First-principles data

La₂Tm₄O₉ (R3̄); r2SCAN; mean atomic volume: 16.4 Å^3/atom
Rb₂AgSbTe₄ (Fddd); r2SCAN+rVV10; net magnetic moment μ: 0.00 μB/atom
Cs₄Sn₃I₂Br₁₀ (C2/m), gap: HSE06, wavelength: 1550, thickness: 500; r2SCAN+rVV10 with independent particles and HSE06's gap, at long wavelengths; static refractive index in the independent-particle approximation: 2.83; static birefringence Δn (IPA): 0.411
ZnFeInO₄ (Imma); r2SCAN+U+rVV10; mass density: 6.12 g/cm³; formation energy ΔE_cp relative to the most competing phases: 41 meV/atom